DFT results

[r²SCAN] hexagonal AgHF2(11-21) slab (space group P-6m2): ionization potential = 7.0 eV
[GGA-PBEsol] orthorhombic TiZr2HfC2N2(021) slab (space group Cmmm): workfunction = 3.0 eV
[r²SCAN] hexagonal Al15WZr32C16 (space group P63/mmc) (remark: the magnetic order is undecided): maximum atomic magnetic moment μ_max = 0.06 Bohr magnetons, μ_0M_s = 0.01 T, abs(P(E_F)) = 2 %
[r²SCAN] tetragonal Ba2OTe (space group P4/nmm): bulk modulus B_0 = 38 GPa
[r²SCAN] tetragonal Pt2Mn2SbSe(110) slab (space group P-4m2): workfunction = 4.9 eV
[r²SCAN] rhombohedral BaSiF6 (space group R-3m): ρ = 4.44 g cm⁻³, E_hull (compound itself excluded from the hull) = -159 meV per atom, crystal binding energy relative to isolated atoms = 5.34 eV per atom [experiment: density 4.279 g/cm³]
[r2SCAN+rVV10] monoclinic Ta20CsTe3Se5 (space group Cm): enthalpy of formation = -0.4 eV per atom
[r²SCAN] Mn13Pt6Sb13 (space group R3): total magnetic moment per atom = 1.7 μB per atom